Ta in Im-3m
functional: DFT-PBEsol
lattice constant a: 3.281 Å
density: 17.01 g/cm³
mean distance to the nearest neighbour: 2.842 Å
mean distance from Ta to its 8 nearest neighbours: 2.842 Å
experimental value: a = 3.303 Å (cubic), density = 16.6 g/cm³ (bulk)

InBPAs in P3m1
functional: DFT-PBEsol
lattice constant a: 3.710 Å
lattice constant c: 6.386 Å
density: 5.052 g/cm³
mean distance to the nearest neighbour: 2.148 Å
shortest distance between two atoms: 1.953 Å

ordered CdS0.5Se0.5 in Pmn2_1
functional: DFT (r2SCAN)
lattice constant a: 4.249 Å
lattice constant b: 8.509 Å
lattice constant c: 6.000 Å
density: 5.141 g/cm³
mean distance to the nearest neighbour: 2.575 Å
mean distance from Se to its 4 nearest neighbours: 2.650 Å

Mg3FeB8 in Cmmm
functional: DFT-PBE
lattice constant a: 6.747 Å
lattice constant b: 10.50 Å
lattice constant c: 3.029 Å